Simulation summary

Calculations on a (110)-oriented Mg3ScNi4 surface (P4/mmm, #123) (6.5 Å thick) with DFT-PBEsol yield a density of states within about 0.2 eV of the Fermi level of 0.597 states/eV per atom.
With DFT-PBEsol, we obtain for a (11-20)-oriented KIrS2 surface (R3m, #160) (9.2 Å thick) an electron affinity of 3.15 eV.
Calculations on Ga(Ti)^{0} (14-fold site) in Ti4GaC2 (Cmcm, #63) (42-atom simulation cell) with DFT (r2SCAN) yield a largest shift of a host atom of 0.118 Å.
Calculations on Pt(Ag) (next to 12 Ag) in AuAg7 (Fm-3m, #225) (on 1 of 28 sublattice sites) with AM05 yield a density of states within about 0.4 eV of the Fermi level of 0.263 states/eV per atom.
Calculations on Pb substituting for Ga in La2GaAl5 (Amm2) (1 in 4) with AM05 (remark: doubtful: it includes the strain energy of another functional's geometry) yield a substitution energy of 0.74 eV.
With PET-OMAD-S (machine-learned potential), we obtain for a (110)-oriented Sc5Rh4Sn surface (P4/mmm, #123) (8.9 Å thick) a surface energy of 1.45 J/m2.
Calculations on stishovite (silica) with DFT (LDA) yield a formation energy of -3.12 eV/atom. Experiment gives it a formation enthalpy of -874.4 kJ/mol (stishovite, 298 K).
With CAM-B3LYP, we obtain for Al7P2As5 (Imm2, #44) a computed widest gap near the Fermi level of 4.789 eV and a computed gap between filled and empty levels of 4.789 eV.
Calculations on a (110)-oriented PdAg8 surface (I4/mmm, #139) (12.1 Å thick) with DFT (r2SCAN) yield a mean distance to the nearest neighbour of 2.839 Å, a distance between the film's outermost nuclei of 10.08 Å and a shortest distance between two atoms of 2.825 Å.
Calculations on Pd substituting for Pt in Ta4Pt (I4/m) (1 in 5) with r2SCAN+rVV10 yield a substitution energy of 1.01 eV.
Calculations on ilmenite magnesium metastannate with DFT-PBEsol yield a formation energy of -2.20 eV/atom.
With hybrid DFT (HSE06), we obtain for the (010) surface of Cu2HgGeS3Te (Cm) (11.9 Å film) a surface energy of 0.31 J/m2.
With DFT-PBEsol, we obtain for La2Sc2Ge2N (I4/mmm) a volume of 21.4 Å³/atom.
With DFT-PBEsol, we obtain for V(Ga)^{0} (site 3 of 4) in Ga6N5P (R3, #146) (24-atom cell, chemical potentials of the pure elements) a formation energy of 3.82 eV.
Calculations on a (11-20)-oriented Hf2ZnC surface (R-3m, #166) (4.9 Å thick) with hybrid DFT (HSE06) yield a work function of 3.53 eV.
With hybrid DFT (HSE06), we obtain for V(Nb)^{0} (site 2 of 2) in distorted-rutile niobium dioxide (I4_1/a, #88) (niobium-rich, 48 atoms/cell) (remark: doubtful: it includes the strain energy of another functional's geometry) a formation energy of 3.67 eV.